Simulation summary

Q: What does HSE06 hybrid DFT give for BaMgAl3 (space group I-4m2) (-1% uniaxial strain along [100])?
A: The calculated electronic band gap is 0.0 eV.

Q: What does DFT-LDA give for Ge2MnSe4 (space group R-3m)?
A: The calculated electronic band gap is 0.0 eV.

Task: estimate the DD-r2SCANH result for Zn3CaMgO5 (space group Imm2, #44).
Answer: calculated electronic band gap 4.3 eV

Q: What does DFT-LDA give for Sc4AsSe3 (space group Cmmm) (+3% biaxial strain in the (001) plane)?
A: The calculated electronic band gap is 0.0 eV.

Task: estimate the r2SCAN meta-GGA result for Heusler ZrPd2Al (space group Fm-3m) (+2% biaxial strain in the (001) plane).
Answer: calculated electronic band gap 0.0 eV
Experiment gives unstrained ZrPd2Al (Heusler, Fm-3m) a band gap of 0 eV (a metal, no gap).

Task: estimate the HSE06 hybrid DFT result for Ba3SSe2 (space group P-3m1).
Answer: calculated electronic band gap 2.9 eV

Q: What does HSE06 hybrid DFT give for Sn2Mo2LaC (space group P4/mmm, #123)?
A: The calculated electronic band gap is 0.0 eV.

Task: estimate the HISS+SOC result for Ga2InB2As5 (space group R3m, #160).
Answer: calculated electronic band gap 0.4 eV

Q: What does B3LYP give for AuKCsP (space group P21/m, #11) (under 4 GPa)?
A: The calculated electronic band gap is 1.8 eV.

Task: estimate the SCAN result for TlInPd2F6 (space group Fm-3m).
Answer: calculated electronic band gap 0.0 eV

Task: estimate the HSE06 hybrid DFT result for GaAlZn3CdNa2S8 (space group P1, #1).
Answer: calculated electronic band gap 3.4 eV

Task: estimate the GW (G0W0@r2SCAN) result for CuLaSeTe (space group R-3m, #166).
Answer: calculated electronic band gap 1.1 eV